Simulation summary

crystal & space group & method & net magnetic moment μ [μB/atom] \\
\hline
KMnO5Y2 & #71 & DFT-r2SCAN & 0.4 \\